DFT results

1. MeNH2 adsorbed on bare cubic TaN(100), distorted, molecular adsorption, coverage 0.65 nm⁻²: vdW-DF2 (remark: the thin slab distorts; the surface is metastable, as it has a lower form) shortest N-Ta bond length between adsorbate and surface 2.36 Å
2. NH$_{3}$/Ta(110), clean surface, molecular adsorption, coverage 0.81 nm⁻²: r2SCAN+rVV10 shortest N-Ta bond length between adsorbate and surface 2.29 Å, largest N-H bond length change upon adsorption 0.004 Å